compound	space group	functional	remark	volume [Å³ per atom]
FePt4AgGa2	P4/mmm	MACE-MPA-0 (machine-learned potential)	not the ground state	15.2